First-principles data

compound & symmetry & method & density of states within about 0.2 eV of the Fermi energy [states/eV per atom] \\
\hline
Ga2AlN2Sb & P3m1, trigonal & r2SCAN meta-GGA & 0.172 \\